DFT results

a single Ir adatom on Ir(111) with a quarter monolayer of C by r2SCAN+rVV10 (remark: the added element's arrangement is assumed) → distance to the nearest C atom (at the easiest hop's saddle) 1.80 Å, height above the clean surface's outermost atom (at the easiest hop's saddle) 1.29 Å, Bader charge (at the easiest hop's saddle) 0.21 e, magnitude of its Hirshfeld spin moment (at the easiest hop's saddle) 0.60 μB
one adsorbed Cr atom on the bare (100) surface of TiC by r2SCAN+rVV10 → distance to the nearest C atom (at its lowest site) 2.00 Å, height above the clean surface's outermost atom (at its lowest site) 2.05 Å, Bader charge (at its lowest site) 0.54 e, magnitude of its Hirshfeld spin moment (at its lowest site) 4.54 μB
one adsorbed Os atom on the bare (100) surface of TaC by r2SCAN+rVV10 → distance to the nearest C atom (at the easiest hop's saddle) 2.00 Å, height above the clean surface's outermost atom (at the easiest hop's saddle) 1.60 Å, Bader charge (at the easiest hop's saddle) -0.30 e, magnitude of its Hirshfeld spin moment (at the easiest hop's saddle) 0.00 μB